Computed values

MoN in P63/mmc by WC → D(E) averaged from about 0.4 eV below to about 0.4 eV above E$_{F}$ 0.419 states/eV per atom